DFT results

Compound, Space group, System, lab value, Method, Remark, Result
Co₃GaAl₂, P4/mmm, -, -, HSE06, -, theoretical band gap Eg 0.0 eV
Hf₅CdSi₄, P4/m, middle dopant pair, -, HSE06, -, N(E) within ~0.4 eV of EF 0.317 states/eV per atom
InSbSSe₂, -, "neutral Se-on-In antisite defect in a sheet, 35-atom host supercell", -, r2SCAN+D3(BJ), doubtful, ionisation energy 5.1 eV
Ti₆Bi₂N, P3̄m1, -, -, LDA, -, N(E) within ~0.4 eV of EF 1.098 states/eV per atom
Mg₅LaY₂, I4/mmm, "(100) face, 7.9 Å thick layer", -, r2SCAN, -, mean nearest-neighbour distance 3.186 Å; height difference between the highest and lowest nuclei in the film 5.559 Å; minimum nearest-neighbour distance 3.075 Å
Mg3V2O8, Cmce, "Sn substituting for V, 1 in 4", "undoped Mg3V2O8 (Cmce): optical gap = 3.85 eV (fundamental absorption boundary, optical absorption)", r2SCAN+rVV10, -, theoretical maximum bandgap in the neighbourhood of the Fermi energy 3.096 eV
orpiment (As2S3), P21/c, "Cd substituting for As (site 2 of 2), 1 in 16", -, r2SCAN+D3(BJ), -, substitution energy 0.6 eV
Sc₂GaAlN₄, I4̄, -, -, HSE06, -, theoretical maximum bandgap in the neighbourhood of the Fermi energy 3.979 eV; theoretical electronic gap between occupied and empty levels 3.979 eV
Pb₃SnS₄, Pmn2₁, "neutral S vacancy defect (site 1 of 3), vs. pure elements, 32 atoms/cell", -, SevenNet-l3i5 (machine-learned potential), -, E_f 2.0 eV
CaLa₉Y₂, P4/mmm, "neutral Ca-on-La antisite defect (site 1 of 4), vs. pure elements, 24 atoms/cell", -, r2SCAN+SOC, doubtful: it includes the strain energy of another functional's geometry, E_f 0.0 eV
PdSe2, Pa-3, "Mo substituting for Pd, 1 in 8", -, PBEsol, -, N(E) within ~0.4 eV of EF 0.573 states/eV per atom
YSc4CuS8, R3m, "Br substituting for S (next to 1 Cu and 3 Sc), 1 in 16", -, r2SCAN, -, substitution energy 0.5 eV
Hf2Mn3Ge, R-3m, -, -, PBEsol+DMFT, -, maximum long-time d-shell magnetic moment in the paramagnetic phase 0.847 μ_B; largest instantaneous d-electron local moment 2.169 μ_B
Ba6RhPd2Au, R3, "Mn substituting for Rh, 1 in 4", -, PBEsol, -, N(E) within ~0.4 eV of EF 0.694 states/eV per atom; spin polarization around the Fermi energy -9.10 %; net spin magnetic moment per cell 3.268 μ_B; maximum local spin moment 3.719 μ_B
YbPt₂, Fd3̄m, "neutral Yb vacancy defect, in the ytterbium-rich limit, using a cell of 24 atoms", -, PET-OMat-S (machine-learned potential), -, E_f 2.0 eV
MgTi4O8, F-43m, "(001) surface, 12.6 Å film", -, LDA, "doubtful: the k-mesh, or the interpolation on it, may be too coarse", work function 3.8 eV
InGa3Al8As12, Cm, -, -, PET-OMAD-S (machine-learned potential), -, aggregate compressional wave velocity VP 5.111 km s⁻¹; transverse sound velocity vt of the polycrystalline aggregate 2.863 km s⁻¹; Debye characteristic temperature from elastic data 332.3 K
wolframite-type magnesium molybdate, -, -, "MgMoO4 (C2/m): formation enthalpy = -1400.1 kJ/mol, or -2.4185 eV/atom (298 K)", r2SCAN, -, formation energy per atom -2.5 eV per atom
Mn2FeTaO6, R3, "neutral Mn vacancy (site 2 of 2), 40-atom cell", -, r2SCANh, -, theoretical maximum bandgap in the neighbourhood of the Fermi energy 1.499 eV; theoretical electronic gap between occupied and empty levels 1.499 eV; net spin magnetic moment per cell 23 μ_B; maximum local spin moment 4.330 μ_B
AgHg2InS4, I-42m, "neutral Kr interstitial, 32-atom cell", -, r2SCAN, -, largest displacement of a host atom 1.822 Å
MnNi5P, P4/mmm, "neutral Ni-on-P antisite, 28-atom cell, from the pure elements", -, PBEsol, -, E_f 3.7 eV
Ca₂PbSnO₆, P2₁/c, "(010) face, 11.6 Å thick layer", -, PBEsol, -, electron affinity χ 5.2 eV
Ti₈CoRhAl₆, P1, -, -, r2SCAN, doubtful: it includes the strain energy of another functional's geometry, enthalpy of mixing ΔH_mix from the Cm end members Ti₄CoAl₃ and Ti₄RhAl₃ 1.366 meV/atom
Sn₄Si₄CGe₇, Pm, "neutral Ge vacancy defect (site 2 of 7), vs. pure elements, 32 atoms/cell", -, HSE06, doubtful: it includes the strain energy of another functional's geometry, E_f 3.0 eV